Calculated properties

* GaInAs2, As knock-on, CuAu-ordered zinc blende structure, bonded to 2 Ga and 2 In, 144-atom cell at 0 K, kicked about 3° off [111], 70° from pointing at a bonded neighbour, on a line that passes 2.2 Å from the As atom 3.3 Å ahead, one trajectory after a recoil of 9.95 eV: r2SCAN molecular dynamics number of arsenic vacancies remaining 1, number of gallium vacancies remaining 0.00, number of indium vacancies remaining 0.00, number of displaced atoms remaining (interstitial, off-site or antisite) 2, N_repl (same-species replacements) 0.00, final distance of the primary recoil atom from its original lattice site 4.2 angstrom